When the first intermediate in the aqueous cleavage of the Si-N bond of SiH2(NH2)-NHSiH3 (a cluster model of hydrogen-rich nitride or polysilazane) by HF2⁻ (3 further explicit waters, etchant at 1 mol/L, associative path; at this point: adduct) is calculated with ωB97M-V/SMD//B3LYP-D4, the Wiberg bond index of the Si–N bond to the leaving group is 0.76, the IAO charge on the central Si atom is 1.31 e, the charge of the departing N atom in the intrinsic atomic orbital basis is -1.18 e and the Si-F Wiberg bond order (new bond) is 0.45.
When the second transition state for cleavage of the Si-N bond in the silicon nitride cluster model Si(NHSiH₃)(OH)₂-NHSiH₃ by aqueous OH⁻ (3 further explicit waters, etchant at 1 mol/L, associative path; at this point: H transfer) is calculated with ωB97M-V/SMD//B3LYP-D4, the Wiberg bond index of the Si–N bond to the leaving group is 0.48, the IAO charge on the central Si atom is 1.78 e and the charge of the departing N atom in the intrinsic atomic orbital basis is -1.05 e.
We ran ωB97M-V/SMD//B3LYP-D4 on the fourth transition state in the aqueous cleavage of the Si-N bond of Si(NH2)3-N(SiH3)2 (a cluster model of silicon nitride) by NH2OH (by its O) (3 further explicit waters, etchant at 1 mol/L, associative path; at this point: Si-N breaks) and found that its Wiberg bond index of the Si–N bond to the leaving group is 0.09, its IAO charge on the central Si atom is 1.78 e and its charge of the departing N atom in the intrinsic atomic orbital basis is -1.40 e.
We ran ωB97M-V/SMD//B3LYP-D4 on the fourth intermediate in the aqueous cleavage of the Si-N bond of Si(NHSiH3)2(OH)-NHSiH3 (a cluster model of silicon nitride) by HF with H3PO4 (3 further explicit waters, etchant at 1 mol/L, its parts already together, associative path; at this point: adduct) and found that its Wiberg bond index of the Si–N bond to the leaving group is 0.65, its IAO charge on the central Si atom is 1.76 e, its charge of the departing N atom in the intrinsic atomic orbital basis is -1.18 e and its Si-F Wiberg bond order (new bond) is 0.47.
When the first TS of Si-N bond scission by the OH⁻ ion in aqueous solution (Si(NH₂)₂F-NHSiH₃ cluster model of silicon nitride) (no further explicit waters, etchant at 1 mol/L, associative path; at this point: Si-O forms) is calculated with ωB97M-V/SMD//B3LYP-D4, the Wiberg bond index of the Si–N bond to the leaving group is 0.75, the IAO charge on the central Si atom is 1.83 e, the charge of the departing N atom in the intrinsic atomic orbital basis is -1.20 e and the Si-O WBO (bond being formed) is 0.11.
We ran ωB97M-V/SMD//B3LYP-D4 on the intermediate in the aqueous cleavage of the Si-N bond of Si(NHSiH3)(OH)2-NHSiH3 (a cluster model of silicon nitride) by HF2⁻ (3 further explicit waters, etchant at 1 mol/L, associative path; at this point: adduct) and found that its Wiberg bond index of the Si–N bond to the leaving group is 0.39, its IAO charge on the central Si atom is 1.84 e, its charge of the departing N atom in the intrinsic atomic orbital basis is -0.95 e and its Si-F Wiberg bond order (new bond) is 0.49.
We ran ωB97M-V/SMD//B3LYP-D4 on the fifth transition state in the aqueous cleavage of the Si-N bond of Si(NH2)3-N(CH3)SiH3 (a cluster model of SiCN) by water (helped by H3PO4) (3 further explicit waters, etchant at 1 mol/L, associative path; at this point: 2 H transfers) and found that its Wiberg bond index of the Si–N bond to the leaving group is 0.67, its IAO charge on the central Si atom is 1.70 e and its charge of the departing N atom in the intrinsic atomic orbital basis is -1.01 e.
When the fourth intermediate in the aqueous cleavage of the Si-N bond of SiH2(NH2)-NHSiH3 (a cluster model of hydrogen-rich nitride or polysilazane) by F⁻ (3 further explicit waters, etchant at 1 mol/L, associative path; at this point: adduct) is calculated with ωB97M-V/SMD//B3LYP-D4, the Wiberg bond index of the Si–N bond to the leaving group is 0.38, the IAO charge on the central Si atom is 1.36 e and the charge of the departing N atom in the intrinsic atomic orbital basis is -0.96 e.
When the first intermediate in the aqueous cleavage of the Si-N bond of Si(NH2)2-NH in the ring Si(NH2)2NH(SiH2NH)2 (a cluster model of silicon nitride) by HF with H3O⁺ (3 further explicit waters, etchant at 1 mol/L, its parts already together, associative path; at this point: adduct) is calculated with ωB97M-V/SMD//B3LYP-D4, the Wiberg bond index of the Si–N bond to the leaving group is 0.74, the IAO charge on the central Si atom is 1.80 e, the charge of the departing N atom in the intrinsic atomic orbital basis is -1.19 e and the Si-F Wiberg bond order (new bond) is 0.60.
When the first intermediate in the aqueous cleavage of the Si-N bond of SiF3-NHSiH3 (a cluster model of silicon nitride) by water (helped by ethylenediamine) (3 further explicit waters, etchant at 1 mol/L, associative path; at this point: adduct) is calculated with ωB97M-V/SMD//B3LYP-D4, the Wiberg bond index of the Si–N bond to the leaving group is 0.78, the IAO charge on the central Si atom is 1.97 e, the charge of the departing N atom in the intrinsic atomic orbital basis is -1.20 e and the Si-O Wiberg bond order (new bond) is 0.56.
When the second transition state in the aqueous cleavage of the Si-N bond of Si(OH)2-NH in the ring Si(OH)2NH(SiH2NH)3 (a cluster model of silicon nitride) by water (3 further explicit waters, in pure water, associative path; at this point: 3 H transfers) is calculated with ωB97M-V/SMD//B3LYP-D4, the Wiberg bond index of the Si–N bond to the leaving group is 0.68, the IAO charge on the central Si atom is 1.78 e and the charge of the departing N atom in the intrinsic atomic orbital basis is -1.17 e.
We ran ωB97M-V/SMD//B3LYP-D4 on the second transition state in the aqueous cleavage of the Si-N bond of Si(OH)2-NH in the ring Si(OH)2NH(SiH2NH)2 (a cluster model of silicon nitride) by OH⁻ (3 further explicit waters, etchant at 1 mol/L, associative path; at this point: Si-N breaks and 2 H transfers) and found that its Wiberg bond index of the Si–N bond to the leaving group is 0.47, its IAO charge on the central Si atom is 1.78 e and its charge of the departing N atom in the intrinsic atomic orbital basis is -1.07 e.
We ran ωB97M-V/SMD//B3LYP-D4 on the third intermediate in the aqueous cleavage of the Si-N bond of Si(NH2)(OH)2-N(SiH3)2 (a cluster model of silicon nitride) by water (helped by H3PO4) (3 further explicit waters, etchant at 1 mol/L, associative path; at this point: adduct) and found that its Wiberg bond index of the Si–N bond to the leaving group is 0.41, its IAO charge on the central Si atom is 1.83 e and its charge of the departing N atom in the intrinsic atomic orbital basis is -1.10 e.
We ran ωB97M-V/SMD//B3LYP-D4 on the third transition structure along the Si–N scission pathway for the aqueous reaction of H₃PO₄ with silicon nitride modeled as a Si(NHSiH₃)F₂-NHSiH₃ cluster (3 further explicit waters, etchant at 1 mol/L, associative path; at this point: Si-N breaks) and found that its Wiberg bond index of the Si–N bond to the leaving group is 0.10, its IAO charge on the central Si atom is 1.99 e and its charge of the departing N atom in the intrinsic atomic orbital basis is -1.01 e.
We ran ωB97M-V/SMD//B3LYP-D4 on the first transition state in the aqueous cleavage of the Si-N bond of Si(OH)3-NH2 (a cluster model of silicon nitride) by water (helped by H2PO4⁻) (3 further explicit waters, etchant at 1 mol/L, associative path; at this point: Si-O forms and 2 H transfers) and found that its Wiberg bond index of the Si–N bond to the leaving group is 0.44, its IAO charge on the central Si atom is 1.85 e, its charge of the departing N atom in the intrinsic atomic orbital basis is -0.76 e and its Si-O WBO (bond being formed) is 0.36.
When the fourth transition state in the aqueous cleavage of the Si-N bond of Si(NH2)3-N(SiH3)2 (a cluster model of silicon nitride) by F⁻ with NH4⁺ (3 further explicit waters, etchant at 1 mol/L, its parts already together, associative path; at this point: Si-N breaks) is calculated with ωB97M-V/SMD//B3LYP-D4, the Wiberg bond index of the Si–N bond to the leaving group is 0.09, the IAO charge on the central Si atom is 1.83 e and the charge of the departing N atom in the intrinsic atomic orbital basis is -1.37 e.
We ran ωB97M-V/SMD//B3LYP-D4 on the first TS in the aqueous-phase, H₃PO₄-promoted hydrolysis of the Si-N bond of silicon nitride modeled as the cluster Si(NHSiH₃)(NH₂)₂-NH₂ (3 further explicit waters, etchant at 1 mol/L, associative path; at this point: Si-O forms) and found that its Wiberg bond index of the Si–N bond to the leaving group is 0.77, its IAO charge on the central Si atom is 1.74 e, its charge of the departing N atom in the intrinsic atomic orbital basis is -0.98 e and its Si-O WBO (bond being formed) is 0.18.
We ran ωB97M-V/SMD//B3LYP-D4 on the second transition state in the aqueous cleavage of the Si-N bond of SiF3-N(SiH3)2 (a cluster model of silicon nitride) by HO2⁻ (keeping its O-O bond) (3 further explicit waters, etchant at 1 mol/L, associative path; at this point: Si-O forms) and found that its Wiberg bond index of the Si–N bond to the leaving group is 0.68, its IAO charge on the central Si atom is 1.93 e, its charge of the departing N atom in the intrinsic atomic orbital basis is -1.32 e and its Si-O WBO (bond being formed) is 0.08.
We ran ωB97M-V/SMD//B3LYP-D4 on the first intermediate in the aqueous cleavage of the Si-N bond of Si(NH2)3-N(SiH3)2 (a cluster model of silicon nitride) by water (helped by NH3) (3 further explicit waters, etchant at 1 mol/L, associative path; at this point: adduct) and found that its Wiberg bond index of the Si–N bond to the leaving group is 0.65, its IAO charge on the central Si atom is 1.69 e, its charge of the departing N atom in the intrinsic atomic orbital basis is -1.32 e and its Si-O Wiberg bond order (new bond) is 0.46.
We ran ωB97M-V/SMD//B3LYP-D4 on the third intermediate in the aqueous cleavage of the Si-N bond of Si(NH2)2-NH in the ring Si(NH2)2NH(SiH2NH)2 (a cluster model of silicon nitride) by HF with H3O⁺ (3 further explicit waters, etchant at 1 mol/L, its parts already together, associative path; at this point: adduct) and found that its Wiberg bond index of the Si–N bond to the leaving group is 0.61, its IAO charge on the central Si atom is 1.76 e and its charge of the departing N atom in the intrinsic atomic orbital basis is -1.18 e.
We ran ωB97M-V/SMD//B3LYP-D4 on the third transition state in the aqueous cleavage of the Si-N bond of Si(NHSiH3)F2-NHSiH3 (a cluster model of silicon nitride) by water (3 further explicit waters, in pure water, associative path; at this point: H transfer) and found that its Wiberg bond index of the Si–N bond to the leaving group is 0.62, its IAO charge on the central Si atom is 1.87 e and its charge of the departing N atom in the intrinsic atomic orbital basis is -1.10 e.
When the intermediate that forms as H₃PO₄ cleaves the Si–N bond of an aqueous Si(NH₂)₃-N(CH₃)₂ cluster representing SiCN (3 further explicit waters, etchant at 1 mol/L, associative path; at this point: adduct) is calculated with ωB97M-V/SMD//B3LYP-D4, the Wiberg bond index of the Si–N bond to the leaving group is 0.43, the IAO charge on the central Si atom is 1.72 e, the charge of the departing N atom in the intrinsic atomic orbital basis is -0.47 e and the Si-O Wiberg bond order (new bond) is 0.63.
We ran ωB97M-V/SMD//B3LYP-D4 on the third transition state in the aqueous cleavage of the Si-N bond of Si(NH2)3-NHSiH3 (a cluster model of silicon nitride) by water (3 further explicit waters, in pure water, associative path; at this point: H transfer) and found that its Wiberg bond index of the Si–N bond to the leaving group is 0.37, its IAO charge on the central Si atom is 1.71 e and its charge of the departing N atom in the intrinsic atomic orbital basis is -0.94 e.
When the seventh transition state in the aqueous cleavage of the Si-N bond of Si(NH2)3-NH2 (a cluster model of silicon nitride) by water (helped by H2PO4⁻) (3 further explicit waters, etchant at 1 mol/L, associative path; at this point: Si-N breaks) is calculated with ωB97M-V/SMD//B3LYP-D4, the Wiberg bond index of the Si–N bond to the leaving group is 0.06, the IAO charge on the central Si atom is 1.81 e and the charge of the departing N atom in the intrinsic atomic orbital basis is -0.87 e.
When the first transition state in the aqueous cleavage of the Si-N bond of Si(OH)2-NH in the ring Si(OH)2NH(SiH2NH) (a cluster model of silicon nitride) by acid hydrolysis with H3O⁺ (3 further explicit waters, etchant at 1 mol/L, associative path; at this point: Si-O forms) is calculated with ωB97M-V/SMD//B3LYP-D4, the Wiberg bond index of the Si–N bond to the leaving group is 0.79, the IAO charge on the central Si atom is 1.85 e, the charge of the departing N atom in the intrinsic atomic orbital basis is -1.19 e and the Si-O WBO (bond being formed) is 0.12.
When the fourth transition state in the aqueous cleavage of the Si-N bond of Si(NHSiH3)2F-NHSiH3 (a cluster model of silicon nitride) by water (helped by ethylenediamine) (3 further explicit waters, etchant at 1 mol/L, associative path; at this point: Si-N breaks and H transfer) is calculated with ωB97M-V/SMD//B3LYP-D4, the Wiberg bond index of the Si–N bond to the leaving group is 0.33, the IAO charge on the central Si atom is 1.78 e and the charge of the departing N atom in the intrinsic atomic orbital basis is -0.94 e.
When the first intermediate in the aqueous cleavage of the Si-N bond of Si(NH2)2F-NHSiH3 (a cluster model of silicon nitride) by two HF (3 further explicit waters, etchant at 1 mol/L, its parts already together, associative path; at this point: adduct) is calculated with ωB97M-V/SMD//B3LYP-D4, the Wiberg bond index of the Si–N bond to the leaving group is 0.80, the IAO charge on the central Si atom is 1.86 e and the charge of the departing N atom in the intrinsic atomic orbital basis is -1.18 e.
When the fourth transition state in the aqueous cleavage of the Si-N bond of Si(NH2)3-NHBH2 (a cluster model of SiBN) by acid hydrolysis with H3O⁺ (3 further explicit waters, etchant at 1 mol/L, associative path; at this point: Si-N breaks and 3 H transfers) is calculated with ωB97M-V/SMD//B3LYP-D4, the Wiberg bond index of the Si–N bond to the leaving group is 0.36, the IAO charge on the central Si atom is 1.76 e and the charge of the departing N atom in the intrinsic atomic orbital basis is -0.84 e.
When the second intermediate in the aqueous cleavage of the Si-N bond of Si(NHSiH3)2F-NHSiH3 (a cluster model of silicon nitride) by water (helped by H2PO4⁻) (3 further explicit waters, etchant at 1 mol/L, associative path; at this point: adduct) is calculated with ωB97M-V/SMD//B3LYP-D4, the Wiberg bond index of the Si–N bond to the leaving group is 0.67, the IAO charge on the central Si atom is 1.76 e, the charge of the departing N atom in the intrinsic atomic orbital basis is -1.14 e and the Si-O Wiberg bond order (new bond) is 0.51.
When the fifth intermediate in the aqueous cleavage of the Si-N bond of Si(NH2)3-N(SiH3)2 (a cluster model of silicon nitride) by H3PO4 (3 further explicit waters, etchant at 1 mol/L, associative path; at this point: adduct) is calculated with ωB97M-V/SMD//B3LYP-D4, the Wiberg bond index of the Si–N bond to the leaving group is 0.44, the IAO charge on the central Si atom is 1.72 e and the charge of the departing N atom in the intrinsic atomic orbital basis is -1.09 e.
We ran ωB97M-V/SMD//B3LYP-D4 on the second intermediate in the aqueous cleavage of the Si-N bond of SiF3-NH2 (a cluster model of silicon nitride) by water (3 further explicit waters, in pure water, associative path; at this point: adduct) and found that its Wiberg bond index of the Si–N bond to the leaving group is 0.76, its IAO charge on the central Si atom is 1.97 e, its charge of the departing N atom in the intrinsic atomic orbital basis is -1.02 e and its Si-O Wiberg bond order (new bond) is 0.65.
When the first TS in the aqueous-phase, HF-promoted hydrolysis of the Si-N bond of silicon nitride modeled as the cluster Si(NHSiH₃)₂(OH)-NHSiH₃ (3 further explicit waters, etchant at 1 mol/L, associative path; at this point: Si-O forms) is calculated with ωB97M-V/SMD//B3LYP-D4, the Wiberg bond index of the Si–N bond to the leaving group is 0.50, the IAO charge on the central Si atom is 1.80 e, the charge of the departing N atom in the intrinsic atomic orbital basis is -0.94 e and the Si-O WBO (bond being formed) is 0.08.